DFT results

PBEsol + Kubo-Greenwood run on CuAl2 (I4/mcm), randomly distributed Ru_Cu substitutional defects, 11.9 per 100 lattice sites, or 36% of the Cu sites, atoms at rest, averaged over directions finished: residual resistivity ρ_0 = 55.3 micro-ohm cm, residual electrical resistivity normalized by defect concentration = 4.6 μΩ cm per % of sites
LDA + Kubo-Greenwood on PBEsol geometries run on Al3Sc (Pm-3m), randomly distributed Ar_Sc substitutional defects, 2.9 per 100 lattice sites, or 12% of the Sc sites, atoms at rest, averaged over directions finished: residual resistivity ρ_0 = 26.2 micro-ohm cm, residual electrical resistivity normalized by defect concentration = 9.1 μΩ cm per % of sites